Calculated properties

transition-state theory on ωB97M-V//r2SCAN+rVV10 run on amorphous SiO₂ dried to 1.4 free OH per nm², with strained Si atoms exposed, butanethiol adsorbed, 1.45 nm² supercell (remark: not checked against measurements; one patch of a glass that a learned potential made; the slab has a lower form) finished: activation energy for molecular desorption from the Arrhenius equation at 250 °C = 1.05 eV, base-10 logarithm of the rate constant for desorption of the intact molecule in s⁻¹ at 150 °C = 5.7, base-10 logarithm of the rate constant for desorption of the intact molecule in s⁻¹ at 250 °C = 8.1, base-10 logarithm of the rate constant for desorption of the intact molecule in s⁻¹ at 350 °C = 9.7, base-10 logarithm of the rate constant for desorption of the intact molecule in s⁻¹ at 450 °C = 10.8
transition-state theory on ωB97M-V//r2SCAN+rVV10 run on amorphous HfO₂ surface with an OH density of 6.7 nm⁻², (cyclopentadienyl)tris(dimethylamido)hafnium adsorbed on a full inhibitor layer of butylphosphonic acid (bound by BuPO3H2 + OH* → PC4H10O3* + H2O; 3.3 per nm²), less one molecule per cell,, 1.19 nm² supercell (remark: not checked against measurements; one patch of a glass that a learned potential made; with estimated vibrations) finished: activation energy for molecular desorption from the Arrhenius equation at 250 °C = 1.21 eV, base-10 logarithm of the rate constant for desorption of the intact molecule in s⁻¹ at 150 °C = 4.6, base-10 logarithm of the rate constant for desorption of the intact molecule in s⁻¹ at 250 °C = 7.4, base-10 logarithm of the rate constant for desorption of the intact molecule in s⁻¹ at 350 °C = 9.3
transition-state theory on optB88-vdW//r2SCAN+rVV10 run on bare ruthenium(0001), HCOOH adsorbed, 1.01 nm² supercell (remark: not checked against measurements) finished: activation energy for molecular desorption from the Arrhenius equation at 250 °C = 0.78 eV, base-10 logarithm of the rate constant for desorption of the intact molecule in s⁻¹ at 150 °C = 7.4, base-10 logarithm of the rate constant for desorption of the intact molecule in s⁻¹ at 250 °C = 9.2, base-10 logarithm of the rate constant for desorption of the intact molecule in s⁻¹ at 350 °C = 10.4, base-10 logarithm of the rate constant for desorption of the intact molecule in s⁻¹ at 450 °C = 11.2
transition-state theory on HSE06-D3(BJ)//r2SCAN+rVV10 run on amorphous Al₂O₃ surface with an OH density of 7.2 nm⁻², MoCl5 adsorbed on a full inhibitor layer of butyl(dimethylamino)dimethylsilane (bound by SiMe2(nBu)(NMe2) + H* → SiC6H15* + C2H7N; 2.7 per nm²), 1.11 nm² supercell (remark: not checked against measurements; one patch of a glass that a learned potential made; the slab has a lower form; with estimated vibrations) finished: activation energy for molecular desorption from the Arrhenius equation at 400 °C = 0.57 eV, base-10 logarithm of the rate constant for desorption of the intact molecule in s⁻¹ at 250 °C = 11.0, base-10 logarithm of the rate constant for desorption of the intact molecule in s⁻¹ at 400 °C = 12.3, base-10 logarithm of the rate constant for desorption of the intact molecule in s⁻¹ at 550 °C = 13.0
transition-state theory on ωB97M-V//r2SCAN+rVV10 run on amorphous Si₃N₄ film surface with NH₂ and NH site densities of 4.3 and 4.3 nm⁻², respectively, trihydrido(trimethylamine)aluminium adsorbed, 1.16 nm² supercell (remark: not checked against measurements; one patch of a glass that a learned potential made; the slab has a lower form) finished: activation energy for molecular desorption from the Arrhenius equation at 250 °C = 1.05 eV, base-10 logarithm of the rate constant for desorption of the intact molecule in s⁻¹ at 150 °C = 5.0, base-10 logarithm of the rate constant for desorption of the intact molecule in s⁻¹ at 250 °C = 7.4, base-10 logarithm of the rate constant for desorption of the intact molecule in s⁻¹ at 350 °C = 9.1, base-10 logarithm of the rate constant for desorption of the intact molecule in s⁻¹ at 450 °C = 10.2
transition-state theory on rev-vdW-DF2//r2SCAN+rVV10 run on bare Cu(111), SiH2I2 adsorbed, 0.88 nm² cell (remark: this method missed its lab check on desorption; the adsorbed molecule has a nearly broken bond) finished: activation energy for molecular desorption from the Arrhenius equation at 250 °C = 1.93 eV, base-10 logarithm of the rate constant for desorption of the intact molecule in s⁻¹ at 150 °C = -6.5, base-10 logarithm of the rate constant for desorption of the intact molecule in s⁻¹ at 250 °C = -2.1, base-10 logarithm of the rate constant for desorption of the intact molecule in s⁻¹ at 350 °C = 0.9, base-10 logarithm of the rate constant for desorption of the intact molecule in s⁻¹ at 450 °C = 3.0
transition-state theory on rev-vdW-DF2//r2SCAN+rVV10 run on bare tungsten(110), tetrakis(dimethylamido)hafnium adsorbed on a full inhibitor layer of thiophene (bound by thiophene → C4H4S*; 2.7 per nm²), less one molecule per cell,, 1.48 nm² supercell (remark: not checked against measurements; with estimated vibrations) finished: activation energy for molecular desorption from the Arrhenius equation at 250 °C = 0.83 eV, base-10 logarithm of the rate constant for desorption of the intact molecule in s⁻¹ at 150 °C = 9.2, base-10 logarithm of the rate constant for desorption of the intact molecule in s⁻¹ at 250 °C = 11.1, base-10 logarithm of the rate constant for desorption of the intact molecule in s⁻¹ at 350 °C = 12.4
transition-state theory on optB88-vdW//r2SCAN+rVV10 run on amorphous TiO₂ surface with an OH density of 4.1 nm⁻², tetrakis(dimethylamido)titanium adsorbed on a full inhibitor layer of aniline (bound by aniline + OH* → C6H6N* + H2O; 2.7 per nm²), 1.46 nm² supercell (remark: not checked against measurements; it binds more strongly between the inhibitors; one patch of a glass that a learned potential made; rates may be too high at low temperature; with estimated vibrations) finished: activation energy for molecular desorption from the Arrhenius equation at 250 °C = 1.42 eV, base-10 logarithm of the rate constant for desorption of the intact molecule in s⁻¹ at 150 °C = 1.9, base-10 logarithm of the rate constant for desorption of the intact molecule in s⁻¹ at 250 °C = 5.1, base-10 logarithm of the rate constant for desorption of the intact molecule in s⁻¹ at 350 °C = 7.3
transition-state theory on ωB97M-V//r2SCAN+rVV10 run on amorphous WO3 with 4.1 OH per nm² (a model of tungsten's native oxide), MoO2Cl2 adsorbed on a full inhibitor layer of butanethiol (bound by BuSH + OH* → C4H9S* + H2O; 4.1 per nm²), less one molecule per cell,, 1.46 nm² cell (remark: not checked against measurements; one patch of a glass that a learned potential made; with estimated vibrations) finished: activation energy for molecular desorption from the Arrhenius equation at 400 °C = 0.84 eV, base-10 logarithm of the rate constant for desorption of the intact molecule in s⁻¹ at 250 °C = 9.9, base-10 logarithm of the rate constant for desorption of the intact molecule in s⁻¹ at 400 °C = 11.7, base-10 logarithm of the rate constant for desorption of the intact molecule in s⁻¹ at 550 °C = 12.8
transition-state theory on optB88-vdW//r2SCAN+rVV10 run on bare molybdenum(110), MoCl5 adsorbed on a full inhibitor layer of diethyl disulfide (bound by Et2S2 → 2 C2H5S*; 2.6 per nm²), less one molecule per cell,, 1.54 nm² supercell (remark: not checked against measurements; the inhibitors move aside, over an unknown barrier; with estimated vibrations) finished: activation energy for molecular desorption from the Arrhenius equation at 400 °C = 5.97 eV, base-10 logarithm of the rate constant for desorption of the intact molecule in s⁻¹ at 250 °C = -39.5, base-10 logarithm of the rate constant for desorption of the intact molecule in s⁻¹ at 400 °C = -26.7, base-10 logarithm of the rate constant for desorption of the intact molecule in s⁻¹ at 550 °C = -18.5
transition-state theory on optB88-vdW//r2SCAN+rVV10 run on (0001) surface of wurtzite CoO bearing 5.7 bridging OH groups per square nanometre, representing cobalt native oxide, MoCl5 adsorbed on a full inhibitor layer of acetylacetone (enol) (bound by Hacac + OH* → C5H7O2* + H2O; 2.8 per nm²), less one molecule per cell,, 1.40 nm² supercell (remark: not checked against measurements; a surface atom is drawn up, over an unknown barrier; its electronic state is in doubt; this method nearly closes the oxide's gap; with estimated vibrations) finished: activation energy for molecular desorption from the Arrhenius equation at 400 °C = 4.29 eV, base-10 logarithm of the rate constant for desorption of the intact molecule in s⁻¹ at 250 °C = -23.7, base-10 logarithm of the rate constant for desorption of the intact molecule in s⁻¹ at 400 °C = -14.4, base-10 logarithm of the rate constant for desorption of the intact molecule in s⁻¹ at 550 °C = -8.6
transition-state theory on ωB97M-V//r2SCAN+rVV10 run on (3 NH₂ + 1 NH₃) per 4 top Al atoms on AlN(0001), HfCl4 adsorbed, 1.00 nm² supercell (remark: not checked against measurements; the polar slab has an unscreened field) finished: activation energy for molecular desorption from the Arrhenius equation at 250 °C = 1.78 eV, base-10 logarithm of the rate constant for desorption of the intact molecule in s⁻¹ at 150 °C = -2.4, base-10 logarithm of the rate constant for desorption of the intact molecule in s⁻¹ at 250 °C = 1.7, base-10 logarithm of the rate constant for desorption of the intact molecule in s⁻¹ at 350 °C = 4.4, base-10 logarithm of the rate constant for desorption of the intact molecule in s⁻¹ at 450 °C = 6.4
transition-state theory on optB88-vdW//r2SCAN+rVV10 run on hydroxylated monoclinic ZrO₂(-111) facet bearing 4.5 bridging OH groups per square nanometer, bis(ethylcyclopentadienyl)ruthenium adsorbed on a full inhibitor layer of aniline (bound by aniline + OH* → C6H6N* + H2O; 2.3 per nm²), 1.33 nm² supercell (remark: not checked against measurements; with estimated vibrations) finished: activation energy for molecular desorption from the Arrhenius equation at 250 °C = 1.10 eV, base-10 logarithm of the rate constant for desorption of the intact molecule in s⁻¹ at 150 °C = 5.2, base-10 logarithm of the rate constant for desorption of the intact molecule in s⁻¹ at 250 °C = 7.7, base-10 logarithm of the rate constant for desorption of the intact molecule in s⁻¹ at 350 °C = 9.4
transition-state theory on HSE06-D3(BJ)//r2SCAN+rVV10 run on amorphous MoO₃ with an OH density of 4.1 nm⁻², as a model of native Mo oxide, HfI4 adsorbed, 1.46 nm² supercell (remark: not checked against measurements; includes a rearrangement of the surface; one patch of a glass that a learned potential made) finished: activation energy for molecular desorption from the Arrhenius equation at 250 °C = 1.35 eV, base-10 logarithm of the rate constant for desorption of the intact molecule in s⁻¹ at 150 °C = 2.1, base-10 logarithm of the rate constant for desorption of the intact molecule in s⁻¹ at 250 °C = 5.2, base-10 logarithm of the rate constant for desorption of the intact molecule in s⁻¹ at 350 °C = 7.2, base-10 logarithm of the rate constant for desorption of the intact molecule in s⁻¹ at 450 °C = 8.7
transition-state theory on r2SCAN+rVV10 run on amorphous Ta₂O₅ surface with an OH density of 4.7 nm⁻², MoCl5 adsorbed on a full inhibitor layer of acetylacetone (enol) (bound by Hacac + OH* → C5H7O2* + H2O; 3.1 per nm²), 1.27 nm² supercell (remark: not checked against measurements; one patch of a glass that a learned potential made; the slab has a lower form; with estimated vibrations) finished: activation energy for molecular desorption from the Arrhenius equation at 400 °C = 0.94 eV, log10 of the desorption prefactor of the molecularly adsorbed species in s⁻¹ at 400 °C = 16.9, base-10 logarithm of the rate constant for desorption of the intact molecule in s⁻¹ at 250 °C = 7.8, base-10 logarithm of the rate constant for desorption of the intact molecule in s⁻¹ at 400 °C = 9.9, base-10 logarithm of the rate constant for desorption of the intact molecule in s⁻¹ at 550 °C = 11.1